Computed values

Crystal & System & Method & Remark & Result \\
\hline
7L MoS$_{2}$ (AbA BcB CaC AbA BcB CaC AbA) & atomic planes listed from the bottom, A/B/C for anions and a/b/c for cations & HSE06 on r2SCAN+rVV10 geometries & not checked against measurements & energy of the valence band top at the Gamma point measured from the vacuum level above -5.831 eV; layer-projected weight of the valence band maximum (VBM) on layer 1 from the bottom 0.00 %; layer-projected weight of the valence band maximum (VBM) on layer 2 from the bottom 0.00 %; layer-projected weight of the valence band maximum (VBM) on layer 3 from the bottom 3 %; layer-projected weight of the valence band maximum (VBM) on layer 4 from the bottom 12 %; layer-projected weight of the valence band maximum (VBM) on layer 5 from the bottom 32 % \\
5-layer stack of InSe in AbbA BccB CaaC AbbA BccB stacking & atomic planes listed from the bottom, A/B/C for anions and a/b/c for cations & HSE06 on r2SCAN+rVV10 geometries & not checked against measurements & VBM energy at 0.09 of the Γ→M path referenced to the vacuum level above -5.874 eV; layer-projected weight of the valence band maximum (VBM) on layer 1 from the bottom 10 %; layer-projected weight of the valence band maximum (VBM) on layer 2 from the bottom 25 %; layer-projected weight of the valence band maximum (VBM) on layer 3 from the bottom 32 %; layer-projected weight of the valence band maximum (VBM) on layer 4 from the bottom 24 %; layer-projected weight of the valence band maximum (VBM) on layer 5 from the bottom 9 % \\
an antiparallel bilayer of HfS2 on GaS in AbbA CbA stacking & sites lettered from the bottom, anions in capitals, strained to a common lattice & DFT-LDA & not checked against measurements & VB edge position relative to E$_{vac}$ on the upper side -6.256 eV; conduction band minimum relative to the top vacuum level -5.499 eV \\
an antiparallel bilayer of HfS2 in AbC AcB stacking & under a vertical pressure of 8 GPa, sites lettered from the bottom, anions in capitals & r2SCAN+rVV10 & not checked against measurements & VBM energy at 0.21 of the way from Γ to K, with the vacuum level above the slab set to zero -6.578 eV; layer-projected weight of the valence band maximum (VBM) on layer 1 from the bottom 49 %; layer-projected weight of the valence band maximum (VBM) on layer 2 from the bottom 51 %; energy of the conduction band bottom at M with the top-side vacuum level set to zero -5.116 eV; CBM weight on layer 1 from the bottom 55 %; CBM weight on layer 2 from the bottom 45 % \\
a 5-layer stack of WSe2 in AbA BaB AbA BaB AbA stacking & sites lettered from the bottom, anions in capitals & r2SCAN+rVV10 & not checked against measurements & energy of the valence band top at the Gamma point measured from the vacuum level above -5.071 eV; layer-projected weight of the valence band maximum (VBM) on layer 1 from the bottom 5 %; layer-projected weight of the valence band maximum (VBM) on layer 2 from the bottom 26 %; layer-projected weight of the valence band maximum (VBM) on layer 3 from the bottom 38 %; layer-projected weight of the valence band maximum (VBM) on layer 4 from the bottom 26 %; layer-projected weight of the valence band maximum (VBM) on layer 5 from the bottom 5 % \\
1L α-In$_{2}$Se$_{3}$ & subjected to -2% biaxial strain, after structural optimization of a polar input geometry, tetracoordinate metal beneath hexacoordinate metal & DFT-LDA & not checked against measurements; another form is lower than the polar one & VB edge position relative to E$_{vac}$ on the upper side -6.336 eV; conduction band minimum relative to the top vacuum level -5.557 eV \\
a bilayer of α-In2Se3-type Ga2Se3 (fourfold side down) on α-In2Se3-type Ga2Se3 (fourfold side up) in AcBbA BcCaB stacking & sites lettered from the bottom, anions in capitals & optB86b-vdW & not checked against measurements & VB edge position relative to E$_{vac}$ on the upper side -6.138 eV; conduction band minimum relative to the top vacuum level -5.407 eV \\
polar α-In$_{2}$Se$_{3}$-type monolayer Ga$_{2}$Se$_{3}$ covered with a monolayer of SnS$_{2}$ & SnS$_{2}$ (1×1) on the four-coordinate face of the polar monolayer (1×1), the latter strained to match and polarized toward the interface & rev-vdW-DF2 with spin-orbit coupling & not checked against measurements; rough, as the gap is nearly or fully closed & VBM energy at 0.24 of the Γ→M path referenced to the vacuum level above -5.466 eV; layer-projected weight of the valence band maximum (VBM) on layer 1 from the bottom 100 %; layer-projected weight of the valence band maximum (VBM) on layer 2 from the bottom 0.00 %; energy of the conduction band bottom at M with the top-side vacuum level set to zero -5.489 eV; CBM weight on layer 1 from the bottom 5 %; CBM weight on layer 2 from the bottom 95 % \\
monolayer InSe on a polar monolayer of α-In2Se3 & 1×1 on 1×1 cells, the polar layer strained to fit, the polar layer's dipole towards InSe, which lies on its fourfold side & r2SCAN+rVV10 & not checked against measurements & VBM energy at 0.26 of the Γ→M path referenced to the vacuum level above -5.306 eV; layer-projected weight of the valence band maximum (VBM) on layer 1 from the bottom 100 %; layer-projected weight of the valence band maximum (VBM) on layer 2 from the bottom 0.00 %; conduction band minimum at Γ relative to the top vacuum level -4.401 eV; CBM weight on layer 1 from the bottom 39 %; CBM weight on layer 2 from the bottom 61 % \\
stack of MoSe2, WSe2 and WSe2 (bottom to top) in AbA BcB CaC stacking & anion positions in capital letters, lowest plane first, strained to remove the lattice mismatch & optB86b-vdW & not checked against measurements & VB edge position relative to E$_{vac}$ on the upper side -5.156 eV; conduction band minimum relative to the top vacuum level -4.088 eV \\
monolayer H-MoSTe (Te-Mo-S from bottom to top) on monolayer WSe$_{2}$ with AbA BaB stacking & anion positions in capital letters, lowest plane first, strained to remove the lattice mismatch & rev-vdW-DF2 & not checked against measurements & VB edge position relative to E$_{vac}$ on the upper side -6.160 eV; conduction band minimum relative to the top vacuum level -5.245 eV \\
3-layer stack of BN in Ab Ca Ab stacking & atomic planes listed from the bottom, A/B/C for anions and a/b/c for cations & rev-vdW-DF2 with spin-orbit coupling & not checked against measurements & VBM energy at 0.95 of the way from Γ to K, with the vacuum level above the slab set to zero -5.948 eV; layer-projected weight of the valence band maximum (VBM) on layer 1 from the bottom 10 %; layer-projected weight of the valence band maximum (VBM) on layer 2 from the bottom 79 %; layer-projected weight of the valence band maximum (VBM) on layer 3 from the bottom 10 %; energy of the conduction band bottom at M with the top-side vacuum level set to zero -1.548 eV; CBM weight on layer 1 from the bottom 29 % \\
antiparallel bilayer of boron phosphide on WS2 in AbA Ba stacking & anion positions in capital letters, lowest plane first, strained to remove the lattice mismatch & DFT-LDA & not checked against measurements & VB edge position relative to E$_{vac}$ on the upper side -5.303 eV; conduction band minimum relative to the top vacuum level -4.479 eV \\
a parallel bilayer of PtSe2 in AbC BcA stacking & sites lettered from the bottom, anions in capitals & r2SCAN+rVV10 & not checked against measurements & VBM energy at 0.24 of the way from Γ to K, with the vacuum level above the slab set to zero -5.555 eV; layer-projected weight of the valence band maximum (VBM) on layer 1 from the bottom 50 %; layer-projected weight of the valence band maximum (VBM) on layer 2 from the bottom 50 %; E$_{CBM}$ at wave vector 0.72 × ΓK w.r.t. the vacuum above the top surface -4.583 eV; CBM weight on layer 1 from the bottom 50 %; CBM weight on layer 2 from the bottom 50 % \\
5-layer stack of GaSe in AbbA BccB AbbA BccB AbbA stacking & atomic planes listed from the bottom, A/B/C for anions and a/b/c for cations & optB86b-vdW & not checked against measurements & VB edge position relative to E$_{vac}$ on the upper side -5.333 eV; conduction band minimum relative to the top vacuum level -4.297 eV \\
an α-In2Se3-type monolayer of In2S3 & relaxed from a polar start, fourfold metal below and sixfold above & r²SCAN & not checked against measurements; another form is lower than the polar one & VB edge position relative to E$_{vac}$ on the upper side -7.408 eV; conduction band minimum relative to the top vacuum level -5.792 eV \\